formula; system; method; remark; result
F-substituted β-Si3N4(10-10) (2.3 N nm⁻² removed from the bare surface, 3 F added per N removed); 1.32 nm² cell; r2SCAN+rVV10; "a rebuilt layer, which a real surface needn't reach; from a provisional projection"; "mean ICOHP of the intact back bonds to N before the modification (surface Si bonded to 1 F of the added atoms) -8.18 eV; mean ICOHP of the intact back bonds to N after the modification (surface Si bonded to 1 F of the added atoms) -8.57 eV"
AlN(10-10), with one NH2 on each top Al and one H on each top N, after replacing 6.5 NH2 per nm² by F; 0.93 nm² cell; r2SCAN+rVV10; from a provisional projection; "mean ICOHP of the intact back bonds to N before the modification (surface Al bonded to 1 F of the added atoms) -5.41 eV; mean ICOHP of the intact back bonds to N after the modification (surface Al bonded to 1 F of the added atoms) -5.44 eV"